Simulation summary

| compound | symmetry | case | experiment | functional | remark | net spin moment [μB/atom] |
|---|---|---|---|---|---|---|
| Eu5Au2Bi | I4/mcm, no. 140 | - | - | PBE+U | - | 4.61 |
| AuVO2 | R-3m, no. 166 | spins ferromagnetic | - | LDA (VWN) | - | 0.23 |
| CoRu3Si4 | Pm, no. 6 | - | - | GGA-PBE | - | 0.07 |
| MnCoSeTe | P3m1, no. 156 | +1.5% uniaxial strain along [0001] | - | r²SCAN | - | 1.48 |
| LiCoF4 | P21/c | -1% uniaxial strain along [100] | - | r²SCAN | not the ground state | 0.67 |
| Pb2CuTeO6 | I4/m | +1% biaxial strain in the (001) plane | - | r2SCAN+rVV10 | - | 0.10 |
| MnP-type iron arsenide | Pnma, no. 62 | +2.4% biaxial strain in the (010) plane | - | WC | - | 0.00 |
| VTe2 | - | sheet, on the lattice of TaTe2 | - | GGA-PBE | - | 0.38 |
| VNbAs2Cl2 | P2/m, no. 10 | - | - | HSEsol | - | 0.00 |
| FeCo2Pt | P2/m, no. 10 | - | - | GGA-PBEsol | - | 1.60 |
| Mn4SnN4 | P-43m, no. 215 | - | - | GGA-PBE | doubtful | 0.86 |
| Ni4TiSnO8 | F-43m, no. 216 | - | - | r²SCAN | not the ground state | 0.57 |
| BaCo2Bi2O | P4/mmm, no. 123 | -2.25% biaxial strain in the (001) plane | - | GGA-PBEsol | - | 0.51 |
| Fe2PtPd | Pmmm, no. 47 | - | - | optB88-vdW | - | 1.66 |
| Gd8O8S3Te | P4/mmm, no. 123 | - | - | PBE+U | - | 0.00 |
| MnPd2Al | Fm-3m, no. 225 | on the lattice of MnCu2Al | - | LDA | - | 0.92 |
| DyTaO4 (dysprosium tantalate) | P2/c, no. 13 | - | - | r²SCAN | - | 0.83 |
| MnZn | Pm-3m, no. 221 | - | - | LDA | not the ground state | 0.00 |
| Co3Ge2 | P-6m2 | - | - | GGA-PBE | - | 0.40 |
| Li2NiCr3O8 | R-3m, no. 166 | - | - | r²SCAN | - | 0.57 |
| Co3Fe | Pm-3m, no. 221 | - | - | GGA-PBEsol | - | 1.87 |
| SrFe2F7 | C2, no. 5 | - | - | r²SCAN | - | 0.00 |
| MnCoNi2 | Pmm2, no. 25 | -4.5% biaxial strain in the (001) plane | - | LAK | - | 1.64 |
| L11 CoPt | - | spins ferromagnetic | CoPt (CuAu type, P4/mmm): saturation moment per atom = 1 μB (0 K, ordered state) | GGA-PBE | - | 1.05 |